Compound & Space group & Functional & Bulk modulus [GPa] \\
\hline
CN$_{4}$Ta$_{2}$V$_{3}$ & Amm2, #38 & PET-OMat-S (machine-learned potential) & 331 \\
β-thorium disilicide & - & DFT (PBEsol) & 117 \\
La$_{2}$Pb & P6$_{3}$/mmc, #194 & DFT (PBE) & 44 \\
MnFePt6 & Fm-3m & r2SCAN meta-GGA & 235 \\